Task: estimate the DD-r2SCAN result for Si on the Hf site neighboring Si on the Hf site in monoclinic HfO$_{2}$ in P2$_{1}$/c, No. 14 (N↑ − N↓ equivalent to 0 μB at q = 0 and 1 μB at q = -1) (remark: one charge is never the lowest (negative U); one vibration describes it poorly; such values missed their lab check).
Answer: S$_{HR}$ in charge state 0, from the geometry of charge state -1 52, effective vibrational quantum ħΩ at charge 0 along the generalized coordinate Q between charge states 0 and -1 47 meV and effective vibrational quantum ħΩ at charge -1 along the generalized coordinate Q between charge states 0 and -1 32 meV